DFT results

DFT-HSE06 run on gallium monophosphide (GaP), N_P–Te_P complex finished: μ_spin(q = +1) = 0 Bohr magnetons